[r²SCAN+rVV10] a-SiO2 surface at a coverage of 4.1 F nm⁻², etch step (*O)SiF3 + CF2(g) → SiF3-CF2-*O (CF2 inserting into the Si-O back bond; once the site has reacted with 2 HF), initial Si coordination: F at 1.56, F at 1.57, F at 1.57, O at 1.60 Å, bond broken: 1.60 Å, lateral cell area 1.45 nm² (remark: one edge is a state of the slab's back; one patch of a glass that a learned potential made; one site of one small amorphous model; the surface is metastable, as it has a lower form): highest occupied level of the slab (before the step, relative to vacuum) = -8.70 eV, lowest unoccupied level of the slab (before the step, relative to vacuum) = -2.14 eV
[r²SCAN+rVV10] H-terminated Si(111) (one H per surface Si atom), etch step (*Si)2SiI2 + I2(g) → (*Si)SiI3 + *SiI (I2 breaking the Si-Si back bond; once the site has reacted with 1 HI), 1.15 nm² surface cell (remark: its k-points omit Γ, so the gap may be too wide): highest occupied level of the slab (before the step, relative to vacuum) = -5.36 eV, lowest unoccupied level of the slab (before the step, relative to vacuum) = -3.89 eV
[r²SCAN+rVV10] amorphous-phase InGaZnO4 with a clean, unfunctionalized surface, etch step F2(g) → F (on 1 O) + F (on 2 Zn) (F2 breaking its F-F bond), 1.16 nm² surface cell (remark: one patch of a glass that a learned potential made): highest occupied level of the slab (before the step, relative to vacuum) = -7.24 eV, lowest unoccupied level of the slab (before the step, relative to vacuum) = -5.32 eV
[r²SCAN+rVV10] (10-10)-oriented AlN surface, otherwise free of adsorbates, reaction Al(CH3)2* → AlCH3* + CH3* (decomposition of an adsorbed fragment; the group's CH3 moves to a surface Al atom that is three or more bonds from its site, and its Al atom bonds to a surface N atom that is two bonds from its site) at two bonded surface atoms (Al-H and N-Al(CH3)2), 1.23 nm² supercell (remark: its k-points omit Γ, so the gap may be too wide): highest occupied level of the slab (before the step, relative to vacuum) = -6.14 eV, lowest unoccupied level of the slab (before the step, relative to vacuum) = -2.72 eV
[r²SCAN+rVV10] GaN(10-10) with every surface Ga capped by one NH2 and every surface N by one H, reaction N-GaMe2* + N2H4 → N-GaMe(NHNH2)* + CH4 (co-reactant's ligand exchange; following N-H* + GaMe3 → N-GaMe2* + CH4; the grafted Ga is bonded to one N and one NH2 of the surface), 0.99 nm² supercell: highest occupied level of the slab (before the step, relative to vacuum) = -5.17 eV, lowest unoccupied level of the slab (before the step, relative to vacuum) = -2.61 eV, highest occupied level of the slab (after the step, with any gaseous product gone, relative to vacuum) = -5.17 eV, lowest unoccupied level of the slab (after the step, with any gaseous product gone, relative to vacuum) = -2.60 eV
[r²SCAN+rVV10] amorphous-phase Al2O3 with a clean, unfunctionalized surface, etch step (*Br)(*O)(*OH)2AlBr2 → the surface without it + AlBr3(g) (AlBr3 leaving; once the site has reacted with 3 HBr), at the Al that starts bonded to O at 1.86, O at 1.92, O at 1.96, Br at 2.42, Br at 2.60 and Br at 2.65 Å, whose 1.92 Å bond breaks, whose 1.86 Å bond breaks, whose 1.96 Å bond breaks, 1.11 nm² cell (remark: one patch of a glass that a learned potential made): highest occupied level of the slab (before the step, relative to vacuum) = -7.23 eV, lowest unoccupied level of the slab (before the step, relative to vacuum) = -3.92 eV, highest occupied level of the slab (after the step, with any gaseous product gone, relative to vacuum) = -6.79 eV, lowest unoccupied level of the slab (after the step, with any gaseous product gone, relative to vacuum) = -2.55 eV
[r²SCAN+rVV10] hydroxylated monoclinic ZrO2(-111), with 4.5 bridging OH per nm², reaction O-Zr(OMe)3* + H2O → O-Zr(OH)(OMe)2* + MeOH (co-reactant's ligand exchange; following O-H* + Zr(OMe)4 → O-Zr(OMe)3* + MeOH; the grafted Zr is bonded to two O of the surface), 1.33 nm² supercell: highest occupied level of the slab (after the step, with any gaseous product gone, relative to vacuum) = -6.12 eV, lowest unoccupied level of the slab (after the step, with any gaseous product gone, relative to vacuum) = -1.68 eV, change in the cell's outward dipole (after the step, with any gaseous product gone, from the surface before the step) = -0.01 e Å
[r²SCAN+rVV10] 2D MoS2 monolayer with one top S in 16 removed, etch step CH3Cl(g) → CH3 (near the surface, with no covalent bond to it) + Cl (on 3 Mo) (CH3Cl breaking its C-Cl bond), 1.40 nm² surface cell (remark: its k-points omit Γ, so the gap may be too wide): highest occupied level of the slab (before the step, relative to vacuum) = -6.07 eV, lowest unoccupied level of the slab (before the step, relative to vacuum) = -4.85 eV